Task: estimate the DD-RSH-CAM result for As_i in zinc blende GaP (space group F-43m).
Answer: nearest-neighbour As–P distance, charge state 0 2.31 angstrom and nearest-neighbour As–Ga distance, charge state -1 2.29 angstrom

Q: What does DD-RSH-CAM give for As_B in cubic BP (remark: this charge state isn't settled)?
A: The nearest-neighbour As–P distance, charge state +1 is 2.24 angstrom, the displacement of As from the lattice site in charge state +1 is 0.02 angstrom, the nearest-neighbour As–P distance, charge state 0 is 2.26 angstrom and the displacement of As from the lattice site in charge state 0 is 0.08 angstrom.